First-principles data

crystal; symmetry; theory; remark; excess enthalpy over a mechanical mixture of Fm3̄m HfC and Fm3̄m NbC [meV/atom]
HfNbC₂; P4/mmm, tetragonal; PBE; doubtful: it includes the strain energy of another functional's geometry; 4.597